Simulation summary

ωB97M-V/SMD//B3LYP-D4 predicts that the aqueous cleavage of the Si-O bond of Si(CH3)2-O in the ring Si(CH3)2O(SiH2O)2 (a cluster model of a low-k organosilicate) by HF (3 further explicit waters, etchant at 1 mol/L, associative path) (remark: this method missed its lab check; the change with temperature is unreliable) has a Gibbs free energy barrier at 80 °C (largest rise from the reactants or any preceding minimum) of 101.3 kJ/mol and a per-bond log10 TST rate (rate in s⁻¹) for 1 M etchant at T = 80 °C of -2.1.

r²SCAN + harmonic transition-state theory gives interstitial N (N_i) diffusion in AuAl2 (space group Fm-3m, No. 225) (under 1 bar each of NH3 and H2, as if the solution stayed dilute and no compound formed) (remark: not checked against measurements) a log10 permeability in atoms/(m·s) at 100 °C of -8.7, a log10 permeability in atoms/(m·s) at 400 °C of 5.9 and a log10 permeability in atoms/(m·s) at 800 °C of 12.9.

CCSD(T)//ωB97X-D3(BJ) gives the ligand-exchange channel of the gas-phase MoF6 + SiH3N(CH3)2 reaction leading to Mo(N(CH3)2)F5 + SiH3F (remark: not checked against measurements) an enthalpy change of the reaction at 298 K of -120.4 kJ/mol.

DFT-PBEsol gives Ru6 on S-deficient monolayer MoS2 (freestanding, one S vacancy per 16 top S sites) (lowest form found, unreacted with the surface) (remark: the same calculation in r2SCAN+rVV10 missed its lab check; each separated part has a vacancy of its own; rests on an intact structure that is metastable against reacting with the surface) an E_4 + E_2 − EN (adsorbed clusters, N the total number of atoms) of 1.05 eV.